First-principles data

We ran RPBE on B migration by the interstitial mechanism in Co [Fm-3m] (ferromagnetic, at the highest saddle for diffusion in three dimensions, B next to 6 Co) and found that its ħω of B (softer of two modes perpendicular to the path, fixed host) is 54 meV and its ħω of B (stiffer of two modes perpendicular to the path, fixed host) is 113 meV.
When the bound vacancy–boron pair in W [Im3̄m, #229] (B in 5-fold W coordination) is calculated with r2SCAN, the B vibrational energy ħω (lowest of three modes, frozen host lattice) is 40 meV, the intermediate ħω of the three localized B modes in a rigid host lattice is 44 meV and the highest of the three localised-mode energies of boron (frozen host) is 44 meV.
When an interstitial boron atom in RhSi (rhodium silicide) [Pnma, #62] (another low-energy site, B with 3 Rh and 4 Si neighbors, 1.66 Å from the nearest ideal Rh lattice position) is calculated with r2SCAN, the B vibrational energy ħω (lowest of three modes, frozen host lattice) is 40 meV, the intermediate ħω of the three localized B modes in a rigid host lattice is 74 meV and the highest of the three localised-mode energies of boron (frozen host) is 100 meV.
We ran r2SCAN on boron diffusing interstitially in TiAl intermetallic [P4/mmm, #123] (highest saddle point along the three-dimensional migration path, B adjacent to 3 Al and 3 Ti) (remark: run without spin, though r2SCAN would give the crystal moments) and found that its ħω of B (softer of two modes perpendicular to the path, fixed host) is 53 meV and its ħω of B (stiffer of two modes perpendicular to the path, fixed host) is 106 meV.